First-principles data

* Ge3 Ni4 Si1 in Pm, No. 6: PET-OMat-S (machine-learned potential) formation energy -0.33 eV per atom
* AuAlTeSe in P4/nmm: GGA-PBEsol formation energy -0.16 eV per atom
* As1 Nb3 P2 in Cm, No. 8, 25% unlike-species pairs, Cm ordering: GGA-PBE (remark: doubtful: it includes the strain energy of another functional's geometry) formation energy -0.91 eV per atom
* CsLuMn2O6 in P-6m2: SCAN (remark: doubtful: it includes the strain energy of another functional's geometry) formation energy -2.04 eV per atom
* N3 Ta2 W1 in P-62m, No. 189: GGA-PBE formation energy -0.84 eV per atom
* Al1 In1 N4 Sc2 in P-4m2, No. 115: DFT-LDA formation energy -1.42 eV per atom
* Al2 Bi1 La1 O6 in P4/mmm, No. 123: LAK formation energy -2.95 eV per atom
* Ag1 As2 Y1 in P4/nmm, No. 129: GGA-PBE formation energy -0.76 eV per atom
* Mg6 S7 Zn1 in R-3m, No. 166: MACE-MPA-0 (machine-learned potential) formation energy -1.29 eV per atom
* Mo2 S2 Se1 Te1, isolated sheet: DFT-LDA formation energy -0.72 eV per atom
* N4 Nb2 Ta1 Ti1 in P3m1, No. 156: DFT-LDA (remark: doubtful: it includes the strain energy of another functional's geometry) formation energy -1.91 eV per atom
* Al1 Ga1 Sb2 in Cm, No. 8: DFT-LDA formation energy -0.13 eV per atom
* Cu1 O6 Te1 Zr1 in P4_2nm, No. 102: GGA-PBEsol formation energy -1.74 eV per atom
* Au1 Br2 Cu1 in P-4m2, No. 115: PBE+D3(BJ) formation energy -0.10 eV per atom
* CuInTe2 in P4/mmm: GGA-PBE (remark: doubtful: it includes the strain energy of another functional's geometry) formation energy 0.01 eV per atom; vs measured: CuInTe2 (I-42d): formation enthalpy -107.1 kJ/mol
* B2 Mn1 Mo1 in I-4m2, No. 119: MACE-MPA-0 (machine-learned potential) formation energy -0.45 eV per atom
* Cs1 F4 Ga1 in I-4m2, No. 119: GGA-PBE formation energy -2.64 eV per atom
* HfSiC2 in P3m1: GGA-PBEsol formation energy -0.10 eV per atom
* As3 In4 Sb1 in Cm, No. 8: GGA-PBEsol formation energy -0.14 eV per atom
* Nb1 Ta1 in P4/nmm, No. 129: GGA-PBEsol formation energy 0.00 eV per atom
* Hf2 O8 V1 W1 in Cmmm, No. 65: GGA-PBEsol (remark: doubtful: it includes the strain energy of another functional's geometry) formation energy -2.90 eV per atom
* C1 Mo4 N3 Ti8 in P-3m1, No. 164: r2SCAN+D3(BJ)-ATM+SOC (remark: doubtful: it includes the strain energy of another functional's geometry) formation energy -0.83 eV per atom
* Co3 Ni5 Sn4 Ti4 in P-43m, No. 215: SevenNet-0 (machine-learned potential) formation energy -0.43 eV per atom
* Sn2HgSe3 in P-3m1: PET-OMat-S (machine-learned potential) formation energy -0.21 eV per atom